DFT results

r2SCAN+rVV10 gives the point defect Co$_{S}$ in rhombohedral GaS (#166) (substituted fraction x = 1/14) a net magnetic moment of the simulation cell (spin only) of 1 Bohr magnetons and a highest spin magnetic moment among all atomic sites of 1.576 Bohr magnetons.
LDA predicts that tetragonal Cs$_{2}$SnTe$_{4}$Zn(1 0 0) (#121) (film thickness 4.5 Å) has an E$_{vac}$ − E$_{VBM}$ of 5.2 eV.
GGA-PBEsol predicts that RuCo6 (R-3) has a C$_{13}$ of 103.8 GPa, a C$_{33}$ of 467.9 GPa, a C$_{44}$ of 107.2 GPa, a highest spin magnetic moment among all atomic sites of 1.359 Bohr magnetons, a Poisson's ratio (Hill) of 0.264 and a speed of sound (longitudinal, polycrystalline) of 6.199 km/s.
GGA-PBEsol predicts that La2Rh (R-3m) (remark: doubtful: it relaxed to a cell whose proportions differ from the given one's by over 8%) has a theoretical bandgap energy of 0.0 eV.
r2SCAN+rVV10 predicts that Ni3AgSn2Bi (Cm) (remark: doubtful: it includes the strain energy of another functional's geometry) has an enthalpy of formation of 0.0 eV per atom.
rev-vdW-DF2 predicts that rhombohedral IrPt$_{2}$Sn$_{4}$ (#166) has a density of states N(E) averaged over approximately E$_{F}$ ± 0.2 eV of 0.349 states/eV per atom.
GGA-PBEsol predicts that a neutral F vacancy in GdSF (P4/nmm) (24-atom cell) (remark: doubtful) has a net magnetic moment of the simulation cell (spin only) of 55.22 Bohr magnetons and a highest spin magnetic moment among all atomic sites of 6.846 Bohr magnetons.
TM gives tetragonal O$_{5}$TaV (#85) an enthalpy of formation of -2.6 eV per atom.
r²SCAN gives the (11-20) surface of RbMgRhCl6 (P312) (12.5 Å film) an E$_{vac}$ − E$_{CBM}$ of 5.7 eV.
r²SCAN gives monoclinic Ag$_{2}$Ga$_{4}$Sc$_{3}$ (#12) a separation of the closest pair of atoms of 2.529 angstrom.
HISS+SOC predicts that a sheet of WReS4 has a theoretical HOMO-LUMO gap of 0.750 eV.
rev-vdW-DF2 gives the point defect Na$_{Sr}$ in monoclinic Bi$_{2}$O$_{4}$Sr (#12) (substituted fraction x = 1/4) a theoretical widest band gap in the vicinity of the Fermi level of 2.432 eV and a theoretical HOMO-LUMO gap of 0.188 eV.